Simulation summary

Within r2SCAN, Zn on Al's site in wurtzite AlN (P63mc) is found to have a FWHM of the defect emission band at 300 K of 0.51 eV and a defect Huang-Rhys factor S of 6.7.

The point defect Pd<sub>Zr</sub> in Zr<sub>2</sub>ON<sub>2</sub> (C2/m) was studied in r2SCAN, where its FWHM of the defect emission band at 300 K equals 0.60 eV and its defect Huang-Rhys factor S equals 18.1.